DFT-LDA gives CuAlSTe (Cc) (+3% biaxial strain in the (001) plane) a theoretical band gap of 1.06 eV.

MACE-MPA-0 (machine-learned potential) gives Cd9Li (P4/mmm) a formation energy of -0.05 eV/atom.